First-principles data

We ran DD-RSH-CAM on MnCdBr4 (space group R-3m, no. 166) and found that its calculated widest DOS gap near the Fermi level EF is 5.199 eV, its calculated HOMO-LUMO energy gap ΔEHL is 5.199 eV and its largest on-site spin moment is 4.681 μB. We ran r2SCAN0 on the neutral point defect H(i) in FeCaTeO6 (space group P312, no. 149) (27-atom simulation cell) (remark: doubtful) and found that its calculated widest DOS gap near the Fermi level EF is 1.718 eV. When the point defect Ti(Ga) (site 1 of 2) in Ga2InSb3 (space group Cc, no. 9) (1 out of 12) is calculated with hybrid DFT (HSE06), the calculated widest DOS gap near the Fermi level EF is 0.767 eV, the calculated HOMO-LUMO energy gap ΔEHL is 0.767 eV, the total spin magnetic moment of the cell is 1 μB and the largest on-site spin moment is 0.982 μB. We ran hybrid DFT (HSE06) on a neutral Se interstitial in Zn5S2SeTe2 (space group I-4m2) (30-atom cell) and found that its calculated widest DOS gap near the Fermi level EF is 2.177 eV and its calculated HOMO-LUMO energy gap ΔEHL is 2.177 eV.